orthorhombic SrSn₂Se₄ [Cmcm] | r2SCAN+rVV10 | sunlight absorbed by an opaque piece: 65 % | daylight through a 10 nm film: 48 % | width of hyperbolic range: 0.00 eV | mean interband ε2 from 800 to 2500 nm: 8.8
tetragonal MgCu₄P₃ [P4/mmm] | r2SCAN | mean Bader basin volume (Mg): 6.2 Å³ | mean Bader basin volume (Cu): 12.4 Å³ | mean Bader basin volume (P): 19.0 Å³
Ta3Mo [Pmma] | r2SCAN | plasma frequency: 6.25 eV | rms Fermi velocity: 5.51 ×10⁵ m/s | resistivity times mean free path: 7.43 ×10⁻¹⁶ Ω m² | lowest plasma frequency: 4.80 eV | highest plasma frequency: 7.59 eV | resistivity times mean free path along best axis: 5.04 ×10⁻¹⁶ Ω m²
tetragonal ZrTiAu₄ [P4/mmm] | r2SCAN | quadrupole coupling size (Ti): 6.47 MHz | highest NQR line (Ti): 1.39 MHz